DFT results

We ran r2SCAN meta-GGA on CaTiMnP2 (I-4m2) (remark: doubtful: it relaxed to a cell whose proportions differ from the given one's by over 8%) and found that its density of states N(E) averaged over approximately E_F ± 0.2 eV is 0.367 states/eV per atom, its degree of spin polarisation around E_F is -78.40 % and its highest spin magnetic moment among all atomic sites is 3.458 μB. When tetragonal BaPdSiGe₂ (I4mm) (+0.75% biaxial strain in the (001) plane) is calculated with r2SCAN meta-GGA, the density of states N(E) averaged over approximately E_F ± 0.2 eV is 0.379 states/eV per atom, the strain energy per atom is 0.900 meV per atom and the average in-plane stress (tensile positive) is 1.031 GPa.